Calculated properties

According to HSE06-D3(BJ)//r²SCAN+rVV10 with a CCSD(T) cluster correction, the etch step (*O)3Si(NH2) + HF(g) + H2O(g) → (*O)3SiF + H2O(g) + NH3(g) (HF replacing NH2, with H2O as the proton's relay) on α-cristobalite SiO2(101) with 4.9 single silanols per nm² (1.63 nm² cell) (remark: r2SCAN+rVV10 missed its lab check on barriers; a higher saddle may lie on the way; a proton is already shared or passed in the adsorbed state; other bonds change too) has an E_act (adsorbed reactants → TS) of 0.88 eV.

At the rev-vdW-DF2//r²SCAN+rVV10 level, the reaction Ta-N-H* + BCl3 → Ta-N-BCl2* + HCl (next cycle's ligand exchange; following N-H* + TaCl5 → N-TaCl4* + HCl and then N-TaCl4* + NH3 → N-TaCl3(NH2)* + HCl and then N-TaCl3(NH2)* + NH3 → N-TaCl2(NH2)2* + HCl and then N-TaCl2(NH2)2* + NH3 → N-TaCl(NH2)3* + HCl and then N-TaCl(NH2)3* + NH3 → N-Ta(NH2)4* + HCl; the grafted Ta is bonded to one NH of the surface) on β-Si3N4(0001) with respective NH2 and NH surface densities of 6.0 and 6.0 nm⁻² (1.50 nm² cell) (remark: r2SCAN+rVV10 missed its lab check on barriers) shows an E_act (adsorbed reactants → TS) of 0.91 eV, an E(TS) − E(separated reactants) of -1.09 eV, a reverse activation energy from an intermediate of 0.77 eV and an overall energy barrier including desorption (largest rise from any state to a subsequent one) of 1.44 eV.